DFT results

Crystal  Space group  System  Theory  Result  experimental value
AgAuMg₂  Fm3̄m, No. 225  -  MS-PBEl  computed energy band gap 0.0 eV  -
Cu₄ScY₅ (110)  P4/mmm, No. 123  7.3 Å film  PBEsol  WF 3.2 eV  -
ordered Ge₀.₆Si₀.₄ (001)  I4₁/amd, No. 141  7.0 Å film, hydrogen-capped  optPBE-vdW  computed energy band gap 1.8 eV  Ge0.6Si0.4 (alloy, amorphous): optical gap 1.41 eV (film, hydrogenated alloy)
Nb₂Zr₂CN  P4mm, No. 99  neutral missing zirconium atom (next to 1 N), 24-atom cell, from the pure elements  PET-MAD-S 1.6 (machine-learned potential)  energy of formation 3.0 eV  -